Calculated properties

- CaGe2LiNi2 (P-3m1): r2SCAN meta-GGA relative area of the {0001} form in the equilibrium morphology 7.3 %
- AlCNbTi (P-3m1): r2SCAN meta-GGA relative area of the {0001} form in the equilibrium morphology 17.6 %
- DyZn5 (P6/mmm): r²SCAN+rVV10 relative area of the {0001} form in the equilibrium morphology 8.8 %
- RuSc6Te2 (P-62m): r2SCAN meta-GGA relative area of the {0001} form in the equilibrium morphology 0.4 %
- GeN2Sc3 (P6_3/mmc): r2SCAN meta-GGA relative area of the {0001} form in the equilibrium morphology 1.8 %
- Ho5Sb3 (P63/mcm): r2SCAN meta-GGA relative area of the {0001} form in the equilibrium morphology 1.4 %
- Mg7Ga (P-6m2): r2SCAN meta-GGA relative area of the {0001} form in the equilibrium morphology 25.2 %
- AlC3V4 MAX phase: r2SCAN meta-GGA relative area of the {0001} form in the equilibrium morphology 19 %
- Zr4SiC3 (P63/mmc): r2SCAN meta-GGA relative area of the {0001} form in the equilibrium morphology 18 %
- CsIn9Pd2 (P6/mmm): r²SCAN+rVV10 relative area of the {0001} form in the equilibrium morphology 8.9 %
- WC-type TeZr: r2SCAN meta-GGA (remark: with most of the surface rearranged) relative area of the {0001} form in the equilibrium morphology 1.6 %
- NiAs-type AsTi: r2SCAN meta-GGA relative area of the {0001} form in the equilibrium morphology 0.0 %
- Ga3Zr5 (P6_3/mcm): r2SCAN meta-GGA relative area of the {0001} form in the equilibrium morphology 1.7 %
- Ba3Nb2O9Zn (P-3m1): r2SCAN meta-GGA relative area of the {0001} form in the equilibrium morphology 2.7 %
- AlCu5 (P-62m): r2SCAN meta-GGA relative area of the {0001} form in the equilibrium morphology 20.1 %
- Ca4Mg3Al5 (P63/mmc): r²SCAN+rVV10 relative area of the {0001} form in the equilibrium morphology 11.7 %